How well do first-principles methods describe NH4H2PO3 (P21/c)?

Density: calculated: r²SCAN+rVV10 1.78 g/cm³ | expt.: 1.672 g/cm³ (monoclinic)